crystal & space group & system & functional & remark & result & lab value \\
\hline
monoclinic AlAs$_2$Ga$_3$N$_2$ & Pm, no. 6 & - & PET-MAD-S 1.6 (machine-learned potential) & - & cell volume per atom 16.4 Å³ per atom & - \\
Al3B3N3SbP2 & P31m & +1.5% biaxial strain in the (0001) plane, other dimensions held & evGW0@PBEsol & - & strong optical absorption onset E$_{onset}$ at 10 μm⁻¹ 3.302 eV; optical reflectance for 589 nm light 24.07 %; n(589 nm) 2.925; extinction coefficient at 589 nm 0.048; n(193 nm) 2.476; extinction coefficient at 193 nm 1.681 & - \\
trigonal Pt$_3$Se$_7$TeZr & P3m1, no. 156 & at 0.5 GPa & rev-vdW-DF2 & - & cell volume per atom 22.2 Å³ per atom & - \\
tetragonal V$_8$Zn intermetallic & I4/mmm, no. 139 & +0.5% uniaxial strain along [100] & PBEsol & doubtful: the average over energy may be far from the value at the Fermi level itself, and can even change the other way & near-Fermi-level density of states (DOS, window half-width ≈ 0.2 eV) 1.212 states/eV per atom & - \\
NiAlF6 & R-3 & - & r2SCAN & - & calculated density 3.831 g cm⁻³; mean nearest-neighbour distance 1.817 Å; lattice constant a 4.842 Å; unit-cell edge length c 12.79 Å; mean distance d$_{avg}$ of the 6 nearest atoms from the Ni site 1.896 Å & - \\
AgCd2AlSe4 & Cm & +3% uniaxial strain along [100], other dimensions held & HSE06 & - & theoretical E$_g$^dir 1.100 eV; strain-induced change in total energy 5.383 meV/atom; uniaxial stress (+ tensile, − compressive) 2.216 GPa & - \\
orthorhombic Ca$_4$AgAuO$_6$ (calcium silver gold oxide) & Cmcm, no. 63 & at 20 GPa & r2SCAN & doubtful: the result may have an error that comes from the set-up or the analysis & effective mass of electrons 0.76 m_e & - \\
trigonal BaZrV$_2$O$_8$ (barium zirconium vanadium oxide) & P$\bar{3}$m1, no. 164 & - & TASK & - & median photon energy of the optical transitions 7.547 eV & - \\
Bi2ScSbTe6 & Pm & - & TASK & - & hole conductivity effective mass (directional harmonic mean) 0.243 m_e & - \\
CN6O & Pnma & at 1 GPa & HSE06+D3(BJ) & - & strong optical absorption onset E$_{onset}$ at 10 μm⁻¹ 4.882 eV; optical reflectance for 589 nm light 10.03 %; n(589 nm) 1.927; extinction coefficient at 589 nm 0.000; n(193 nm) 1.016; extinction coefficient at 193 nm 0.504 & - \\
trigonal PbZn$_5$Te$_6$ (lead zinc telluride) & P3m1, no. 156 & - & r²SCAN+D3(BJ) & - & hole conductivity effective mass (directional harmonic mean) 0.351 m_e & - \\
PbHfS3 & R-3 & on the lattice of BaHfS3 & HSE06 & - & theoretical E$_g$^dir 2.583 eV; median photon energy of the optical transitions 4.940 eV & - \\
alpha-Ta2C & P-3m1 & +3% biaxial strain in the (11-20) plane & HSE06 & - & theoretical energy band gap 0.00 eV & unstrained Ta2C (P-3m1): band gap 0 eV (a metal, no gap) \\
orthorhombic Hg$_3$S$_2$Se$_2$Zn & Cmm2, no. 35 & -1% uniaxial strain along [100] & r2SCAN & - & distance from Zn to its farthest first-shell neighbor 2.476 Å; strain averaged over the two transverse directions 0.338 % & - \\
Hf5Ag3 & P4/mmm & - & r2SCAN & - & near-Fermi-level density of states (DOS, window half-width ≈ 0.2 eV) 0.583 states/eV per atom & - \\
SrNi2O6 & P-31m & on the lattice of SrPt2O6 & TM & - & net magnetic moment μ 0.22 μB/atom & - \\